Computed values

Li2MnV3O8 (space group R-3m), at 2 GPa | AM05 (remark: doubtful: it includes the strain energy of another functional's geometry) | enthalpy relative to the R3m structure -6.81 meV/atom